Simulation summary

| crystal | space group | case | functional | result |
|---|---|---|---|---|
| AsIn$_3$P$_2$ | C222 | +1.5% uniaxial strain along [010] | GFN1-xTB (tight binding) | V/N 27.1 Å³ per atom |
| C$_2$TiV | R$\bar{3}$m | - | LAK | E$_{form}$ -0.73 eV per atom |